{"formula": "AgCsF2", "sg": "R-3m", "xc": "mBJ", "remark": "doubtful", "hole mass (harmonic mean over directions) [m_e]": 4.828}